{"formula": "trigonal InGa₂SbAs₂", "sg": "P3m1", "case": "(11-20) surface plane, slab thickness = 6.4 Å", "xc": "AM05", "IP [eV]": 4.80}
{"formula": "trigonal Ca₂PbF₆", "sg": "P-3m1", "case": "(10-10) surface plane, slab thickness = 13.9 Å", "xc": "DFT (PBE)", "IP [eV]": 6.73}
{"formula": "monoclinic disilver carbonate", "case": "(001) surface plane, slab thickness = 15.0 Å", "xc": "HSE06@PBE", "IP [eV]": 7.28}
{"formula": "rhombohedral InGaS₂", "sg": "R3m", "case": "sheet, layer number N = 1", "xc": "DFT (LDA)", "remark": "doubtful", "IP [eV]": 6.55}
{"formula": "ilmenite CdSnO3", "sg": "R-3", "case": "(0001) surface, 10.0 Å film", "xc": "DFT (PBEsol)", "IP [eV]": 6.46}
{"formula": "germanium(II) sulfide (GeS)", "case": "sheet", "xc": "PW91", "IP [eV]": 5.13}
{"formula": "YAP (yttrium monoaluminate)", "case": "(100) surface plane, slab thickness = 8.0 Å", "xc": "DFT (PBEsol)", "IP [eV]": 6.33}
{"formula": "rhombohedral GaAlN₂", "sg": "R3m", "case": "(11-20) surface plane, slab thickness = 6.3 Å", "xc": "HSE06@PBE", "IP [eV]": 6.63}